{"compound": "Ti diffusion in bulk fcc Al", "method": "RPBE", "remark": "the same calculation in r2SCAN missed its lab check", "migration barrier of the Ti_Al–V_Al complex [eV]": 1.48}